Computed values

AgInO(SeO4) (space group C2/c) was studied in r2SCAN meta-GGA, where its pressure coefficient of the band gap dE_g/dP equals 10.4 meV/GPa, its calculated ∂Eg/∂(ln V) equals -0.65 eV, its calculated direct-gap volume deformation potential aV equals -0.10 eV and its bulk modulus equals 62.8 GPa.
NiVSbO6 (space group P-31c) was studied in r2SCAN+U, where its pressure coefficient of the band gap dE_g/dP equals -12.7 meV/GPa, its calculated ∂Eg/∂(ln V) equals 1.85 eV, its calculated direct-gap volume deformation potential aV equals 1.93 eV, its normalized volume derivative of the magnetic moment, (V/M)(dM/dV) equals 0.02 and its bulk modulus equals 146 GPa.
Within r2SCAN meta-GGA, GdO2 (space group C2/m) is found to have a pressure coefficient of the band gap dE_g/dP of 13.4 meV/GPa, a calculated ∂Eg/∂(ln V) of -2.00 eV, a calculated direct-gap volume deformation potential aV of -3.84 eV, a normalized volume derivative of the magnetic moment, (V/M)(dM/dV) of 0.02 and a bulk modulus of 149 GPa.
Within r2SCAN meta-GGA, Li4OsH6 (space group R-3c) is found to have a pressure coefficient of the band gap dE_g/dP of 13.4 meV/GPa, a calculated ∂Eg/∂(ln V) of -0.25 eV, a calculated direct-gap volume deformation potential aV of -0.25 eV and a bulk modulus of 18.3 GPa.
Tutton's salt Cs2Fe(SO4)2·6H2O was studied in r2SCAN+U, where its pressure coefficient of the band gap dE_g/dP equals -36.8 meV/GPa, its calculated ∂Eg/∂(ln V) equals 0.94 eV, its calculated direct-gap volume deformation potential aV equals 0.94 eV, its normalized volume derivative of the magnetic moment, (V/M)(dM/dV) equals 0.00 and its bulk modulus equals 25.5 GPa.
Cu2HgSiTe3Se (space group Cm) was studied in r2SCAN+rVV10, where its pressure coefficient of the band gap dE_g/dP equals 16.3 meV/GPa, its calculated ∂Eg/∂(ln V) equals -0.96 eV, its calculated direct-gap volume deformation potential aV equals -2.37 eV and its bulk modulus equals 59.1 GPa.
Within r2SCAN+U, stillwellite (CeSiBO5) (space group P31) is found to have a pressure coefficient of the band gap dE_g/dP of -2.6 meV/GPa, a calculated ∂Eg/∂(ln V) of 0.40 eV, a calculated direct-gap volume deformation potential aV of 0.40 eV, a normalized volume derivative of the magnetic moment, (V/M)(dM/dV) of 0.05 and a bulk modulus of 155 GPa.
Within r2SCAN meta-GGA, PbSn(PO4)2 (space group P21/c) is found to have a pressure coefficient of the band gap dE_g/dP of 58.9 meV/GPa, a calculated ∂Eg/∂(ln V) of -3.45 eV, a calculated direct-gap volume deformation potential aV of -3.63 eV and a bulk modulus of 58.5 GPa.
Within r2SCAN+rVV10, KAg2PSe4 (space group I-42m) is found to have a pressure coefficient of the band gap dE_g/dP of -58.8 meV/GPa, a calculated ∂Eg/∂(ln V) of 2.00 eV, a calculated direct-gap volume deformation potential aV of 5.33 eV and a bulk modulus of 34.0 GPa.
Within r2SCAN meta-GGA, BaSi2O5 (space group C2/c) is found to have a pressure coefficient of the band gap dE_g/dP of 67.5 meV/GPa, a calculated ∂Eg/∂(ln V) of -3.74 eV, a calculated direct-gap volume deformation potential aV of -3.74 eV and a bulk modulus of 55.4 GPa.
ZnGeF6 (space group Fm-3m) was studied in r2SCAN meta-GGA, where its pressure coefficient of the band gap dE_g/dP equals 20.3 meV/GPa, its calculated ∂Eg/∂(ln V) equals -2.03 eV, its calculated direct-gap volume deformation potential aV equals -2.03 eV and its bulk modulus equals 99.8 GPa.
Within r2SCAN meta-GGA, Ag2MnGeS4 (space group I-4) is found to have a pressure coefficient of the band gap dE_g/dP of 25.6 meV/GPa, a calculated ∂Eg/∂(ln V) of -1.57 eV, a calculated direct-gap volume deformation potential aV of -1.56 eV, a normalized volume derivative of the magnetic moment, (V/M)(dM/dV) of 0.08 and a bulk modulus of 61.6 GPa.
Within r2SCAN+U, Ca2CrTa2O8 (space group P-1) is found to have a pressure coefficient of the band gap dE_g/dP of -96.0 meV/GPa, a calculated ∂Eg/∂(ln V) of 7.70 eV, a calculated direct-gap volume deformation potential aV of 7.66 eV, a normalized volume derivative of the magnetic moment, (V/M)(dM/dV) of 0.15 and a bulk modulus of 80.2 GPa.
AlNb4Te4Se4 (space group F-43m) was studied in r2SCAN+rVV10, where its pressure coefficient of the band gap dE_g/dP equals -23.1 meV/GPa, its calculated ∂Eg/∂(ln V) equals 1.39 eV, its calculated direct-gap volume deformation potential aV equals 0.20 eV, its normalized volume derivative of the magnetic moment, (V/M)(dM/dV) equals 1.38 and its bulk modulus equals 60.2 GPa.
Within r2SCAN meta-GGA, Gd2GeO5 (space group Pnma) is found to have a pressure coefficient of the band gap dE_g/dP of 32.6 meV/GPa, a calculated ∂Eg/∂(ln V) of -4.73 eV, a calculated direct-gap volume deformation potential aV of -4.65 eV, a normalized volume derivative of the magnetic moment, (V/M)(dM/dV) of 0.02 and a bulk modulus of 145 GPa.
K4CdP2 (space group R-3m) was studied in r2SCAN+rVV10, where its pressure coefficient of the band gap dE_g/dP equals 106 meV/GPa, its calculated ∂Eg/∂(ln V) equals -1.98 eV, its calculated direct-gap volume deformation potential aV equals -2.28 eV and its bulk modulus equals 18.6 GPa.
Y2MgSnO6 (space group R3) was studied in r2SCAN meta-GGA, where its pressure coefficient of the band gap dE_g/dP equals 57.0 meV/GPa, its calculated ∂Eg/∂(ln V) equals -7.08 eV, its calculated direct-gap volume deformation potential aV equals -6.40 eV and its bulk modulus equals 124 GPa.
Within r2SCAN+rVV10, Co(C10H8N2)(C2O4) (space group C2) is found to have a pressure coefficient of the band gap dE_g/dP of -11.1 meV/GPa, a calculated ∂Eg/∂(ln V) of 0.22 eV, a calculated direct-gap volume deformation potential aV of 0.34 eV, a normalized volume derivative of the magnetic moment, (V/M)(dM/dV) of -0.03 and a bulk modulus of 20.0 GPa.
MnTa2S6 (space group P-1) was studied in r2SCAN+rVV10, where its pressure coefficient of the band gap dE_g/dP equals -131 meV/GPa, its calculated ∂Eg/∂(ln V) equals 3.63 eV, its calculated direct-gap volume deformation potential aV equals 3.32 eV, its normalized volume derivative of the magnetic moment, (V/M)(dM/dV) equals 0.11 and its bulk modulus equals 27.8 GPa.
BiN3S4Cl4 (space group P-1) was studied in r2SCAN+rVV10, where its pressure coefficient of the band gap dE_g/dP equals -25.5 meV/GPa, its calculated ∂Eg/∂(ln V) equals 0.37 eV, its calculated direct-gap volume deformation potential aV equals -0.03 eV and its bulk modulus equals 14.6 GPa.
C5H5BBrF4N (space group C2/c) was studied in r2SCAN+rVV10, where its pressure coefficient of the band gap dE_g/dP equals 24.5 meV/GPa, its calculated ∂Eg/∂(ln V) equals -0.38 eV, its calculated direct-gap volume deformation potential aV equals -0.41 eV and its bulk modulus equals 15.6 GPa.
Within r2SCAN meta-GGA, DyAl3C3 (space group P63/mmc) (remark: 4f levels left out) is found to have a pressure coefficient of the band gap dE_g/dP of -11.0 meV/GPa, a calculated ∂Eg/∂(ln V) of 1.86 eV, a calculated direct-gap volume deformation potential aV of 2.09 eV and a bulk modulus of 169 GPa.
Within r2SCAN+rVV10, C7H17Br2MnNO4 (space group P21) is found to have a pressure coefficient of the band gap dE_g/dP of -102 meV/GPa, a calculated ∂Eg/∂(ln V) of 1.50 eV, a calculated direct-gap volume deformation potential aV of 1.45 eV, a normalized volume derivative of the magnetic moment, (V/M)(dM/dV) of 0.01 and a bulk modulus of 14.7 GPa.
Within r2SCAN+U+rVV10, TiGeO3 (space group R-3) is found to have a pressure coefficient of the band gap dE_g/dP of -76.1 meV/GPa, a calculated ∂Eg/∂(ln V) of 2.09 eV, a calculated direct-gap volume deformation potential aV of 1.79 eV and a bulk modulus of 27.5 GPa.